Simulation summary

a-In–Ga–Zn–O with cation ratio In:Ga:Zn = 2:2:1, O atom (bonded to 3 Ga; 3.28 Å from the defect) at interstitial H (charge +1; as a hydroxyl; nearest metals Ga at 2.2 Å, Ga at 2.5 Å, Ga at 2.7 Å, In at 2.8 Å and Ga at 3.3 Å) by HSE06 on r2SCAN geometries (remark: such values missed their lab check; a learned potential made the glass) => ¹⁷O quadrupolar coupling constant C_Q 4.61 MHz
amorphous InGaZnO4 of low density (5.53 g/cm³), O atom (bonded to 1 In, 1 Ga and 1 Zn; 3.52 Å from the defect) at an O vacancy (charge +2; the missing O was bonded to 2 In, 1 Ga and 1 Zn; nearest metals Ga at 2.2 Å, In at 2.3 Å, In at 2.6 Å, Zn at 3.7 Å and Zn at 3.7 Å) by r2SCAN meta-GGA (remark: such values missed their lab check; a learned potential made the glass; includes a lasting rearrangement of the glass) => ¹⁷O quadrupolar coupling constant C_Q -5.11 MHz, ηQ 0.77